* tetragonal ordered Zr₀.₈Ti₀.₂N (space group I4/m): r2SCAN meta-GGA volume 11.6 Å³ per atom
* monoclinic Te₄S₅ (space group C2): HSE06 hybrid DFT computed E_g^dir 1.40 eV
* orthorhombic TlBa₄In₃O₁₀ (1 1 0) (space group Pma2): r2SCAN meta-GGA γ_surf 0.98 J/m^2
* hexagonal VRu₃ (space group P6₃/mmc): r2SCAN meta-GGA modulus of rigidity 117 GPa, Young's modulus (Y) 309 GPa
* monoclinic Ni₂Sb (space group C2/m): revTPSS ρ_calc 9.04 g/cm³, density of states at the Fermi level 0.59 per eV per atom
* orthorhombic Mg₂₂SnTe₂₄ (0 0 1) (space group Amm2): r2SCAN meta-GGA γ_surf 0.49 J/m^2
* monoclinic CaAs₂O₆ (space group C2/c): HSE06 hybrid DFT magnetization M 0.00 μB per atom
* hexagonal Cs₃GdSc₂O₆ (space group P6₃/mcm): r2SCANh volume 17.0 Å³ per atom